Simulation summary

At the r2SCAN meta-GGA level, NaLi₂C₁₂ (No. 191) shows a shear modulus of elasticity of 110 GPa and a Young modulus of 268 GPa.
According to DFT (PBEsol), TaNb₂Se (No. 129) has a bulk modulus B_0 of 84 GPa.
According to r2SCAN meta-GGA, monoclinic WO₃ (No. 14) has a volumetric mass density of 7.18 g/cm3, an energy above the convex hull of competing phases of -48 meV per atom and a cohesive energy (E_coh) of 6.44 eV atom⁻¹. Measurements on it find a density of 7.2 g/cm³ (monoclinic) and a cohesive energy of 2439.8 kJ/mol (enthalpy of atomisation at 298.15 K).
At the HSE06 hybrid DFT level, RaZrS₃ (No. 62) shows a computed min. direct gap of 1.61 eV.
At the r2SCAN+rVV10 level, CsGeCl₃ (No. 14) shows a bulk modulus B_0 of 11 GPa.
According to Boltzmann equation in the hybrid HSE06+D3, HfGeTe4 (Cmc21) (temperature: 300) has a direction-averaged lattice thermal conductivity κ_lat at 300 K from the HSE06 phonon BTE of 3.78 W/mK, a smallest eigenvalue of κ_lat (HSE06, phonon BTE, T = 300 K) of 1.70 W/mK, a ratio of maximum to minimum directional lattice thermal conductivity at 300 K from the Boltzmann transport equation with HSE06 of 3.87, a mean relative phonon linewidth at 300 K (BTE, HSE06) of 0.83 % and a coherence fraction κ_C/κ_L at 300 K (HSE06, BTE) of 1.30 %.
According to Meep, on r2SCAN+U with the gap of HSE06, β-Cu2V2O7 (C2/c) has a wire-grid polarisation extinction ratio for 193 nm light of 41.5 dB and a 193 nm transmittance as a wire-grid polarizer of 27 %.
At the r2SCAN meta-GGA level, ScZr₄C₄O (No. 87) shows a volumetric mass density of 6.16 g/cm3, an energy above the convex hull of competing phases of 14 meV per atom, a cohesive energy (E_coh) of 7.46 eV atom⁻¹ and a DOS at the Fermi level of 0.16 per eV per atom.
According to r2SCAN+rVV10, Cs₂MgTe₂ (No. 36) has a volumetric mass density of 4.14 g/cm3, an energy above the convex hull of competing phases of 107 meV per atom and a cohesive energy (E_coh) of 2.86 eV atom⁻¹.
According to HSE06 hybrid DFT, AlSi₃C₃N (No. 31) has a formation energy per atom of -0.55 eV atom⁻¹.
According to r2SCAN+rVV10, InGaSe3 (Cm) has a mean atomic volume of 26.8 Å³/atom.
According to r2SCAN with independent particles and HSE06's gap, where absorption reaches 1 per μm, KUS₃ (No. 62) (remark: 0.40 eV above the gap) has a threshold energy hν for an absorption coefficient of 1 per micron of 2.53 eV.
At the strained cells' levels (r2SCAN, without spin-orbit coupling) level, Sr₃LaBi₃ (No. 198) (temperature: 600, bands: hse06, carriers: electrons, doping: 19) shows an electron DP constant of 2.0 eV.
At the r2SCAN meta-GGA level, InZr₃N₄ (No. 221) shows a shear modulus of elasticity of 117 GPa and a Young modulus of 300 GPa.
At the HSE06 hybrid DFT level, Sr2BC3O5N3 (R3) shows a computed min. direct gap of 5.79 eV, a computed electronic band gap E_g with SOC included of 5.79 eV, a volumetric mass density of 3.29 g/cm3 and an energy above the convex hull of competing phases of 13 meV per atom.
According to r2SCAN meta-GGA, a (2 2 1)-oriented Rb₂Mo₃O₁₀ surface (No. 15) (remark: perhaps lowered by a distortion) has a surface energy γ of 0.25 J/m2.